Computed values

When tetragonal ZrAl₃ is calculated with LDA, the density of states within about 0.2 eV of the Fermi energy is 0.257 states/eV per atom. When rhombohedral As2 B3 In2 N3 [R3m] (at a pressure of 4.5 GPa) is calculated with rVV10 (remark: doubtful), the density of states within about 0.2 eV of the Fermi energy is 0.174 states/eV per atom.